r²SCAN run on Ti2Ni2Al (space group P42/mnm) finished: bare intraband plasma frequency ħω_p = 3.13 eV, minimum unscreened ħω_p over polarizations = 2.23 eV, lowest-energy plasmon = 15.70 eV, −Re(ε)/Im(ε) at a wavelength of 633 nm = 0.14, total solar absorptance of an opaque surface = 39 %, visible light transmission (VLT) through a 10 nm film = 18 %
r²SCAN run on CeAuSn (space group P63mc) finished: magnetic moment = 0.0 μB per atom